First-principles data

A neutral Sc-on-Ga antisite in Sc3Rh2PdGa3 (space group P31m) (27-atom cell, from the pure elements) was studied in DFT (PBEsol), where its defect formation energy equals 0.4 eV. A neutral Se vacancy (site 7 of 8) in Nb2WMoSe8 (space group P3m1) (36-atom cell, from the pure elements) was studied in rMS-RPBEl (remark: doubtful: it includes the strain energy of another functional's geometry), where its defect formation energy equals 2.0 eV. Within DFT (PBEsol), Ta6CrGa (space group Pm-3) is found to have a C44 of 75.60 GPa, a highest phonon frequency at q = 0 for the cell used in the calculation of 249.7 1/cm, a largest atomic spin magnetic moment of 1.132 μ_B, a ν (Hill average) of 0.298, a longitudinal wave speed cL in a polycrystal of 4.649 km/s and a polycrystalline transverse sound velocity of 2.495 km/s. UV2O6 (space group P-31m) was studied in PBEsol+U (remark: doubtful), where its density of states N(E) averaged over approximately EF ± 0.4 eV equals 0.531 states/eV per atom and its DOS spin polarization near EF equals 95.06 %. Within DFT (PBEsol), In5P3As2 (space group C2) is found to have a V/N of 26 A^3/atom. A W substitutional on Ga in gallium arsenide (GaAs) (1 of 16 replaced) was studied in MS1, where its total spin magnetic moment of the cell equals 1 μ_B and its largest atomic spin magnetic moment equals 0.623 μ_B. The (10-11) facet of Ta7V6 (space group R-3m) (4.3-Å-thick slab) was studied in HSE06 hybrid DFT, where its electron work function equals 4.0 eV. A P substitutional on Sb in Bi3SbS2Te4 (space group Pm) (1 of 4 replaced) was studied in rVV10, where its substitution energy E_sub equals 0.7 eV.